r2SCAN with HSE06 band edges predicts that the point defect Va(Ca) in Ca4(CN2)N2 (Pnma) (on the 4c site with fractional coordinates (0.38, 0.25, 0.88)) has a (2+/+) double donor level above the valence band of 0.80 eV and a (2+/+) double donor level below the conduction band of 1.99 eV.
DD-RSH-CAM gives a vanadium-for-Mg substitution in AgMgGaSe3 (Cm) a (+/0) donor level above the valence band of 0.56 eV and a donor ionization energy (+/0) of 1.30 eV.